Simulation summary

PBEsol run on Cu1 Ga1 Sr2 (R3m, no. 160) (remark: doubtful) finished: average band velocity magnitude at EF = 2.796 10⁵ m/s
r2SCAN run on Mg1 Ni1 Sc1 (Cmcm, no. 63) finished: mass density = 4.075 g/cm3, mean distance to the closest neighbouring atom = 2.704 Å, unit-cell edge length a = 4.210 Å, b-axis length = 8.973 Å, cell length c = 5.522 Å, ⟨dNN⟩ (Ni site, 9-fold coordination) = 2.750 Å
r2SCAN run on Al1 Fe1 Ni1 Ti1 (F-43m, no. 216) finished: net magnetic moment μ = 0.25 μ_B/atom
PBEsol run on Ba1 F6 Ir1 (R-3m, no. 166), (11-20) in-plane biaxial strain of +1.5% finished: computed band gap = 0.00 eV
PBEsol run on Na1 O3 (Imm2, no. 44) (remark: without LO-TO splitting) finished: highest Γ-point phonon frequency = 1079 1/cm
r2SCAN run on Pt2 Sb1 Ti2 Tl1 (I-42d, no. 122) (remark: without LO-TO splitting) finished: highest Γ-point phonon frequency = 256 1/cm
PBEsol run on ordered Sc0.25In0.5Al0.25N (Amm2, no. 38), P = 10 GPa finished: computed lowest direct band-gap energy E_dir = 1.564 eV
PBEsol run on InGaPAs (P3m1), +1.6% biaxial strain in the (10-10) plane finished: cell volume per atom = 24.5 A^3/atom